Computed values

At the r2SCAN+rVV10 level, Cl2 In1 Tl1 (Fm-3m, cubic) shows a crystal density of 5.98 g/cm³, a decomposition energy ΔEd (compound minus competing phases) of 50 meV per atom and a cohesive energy of 2.99 eV/atom.